Simulation summary

BEEF-vdW predicts that Hf2ZrVSe8 in C2/m has a density of states within about 0.4 eV of the Fermi energy of 0.375 states/eV per atom, a spin polarisation near the Fermi level of 69.17 % and a largest local magnetic moment (spin contribution) of 1.319 μB.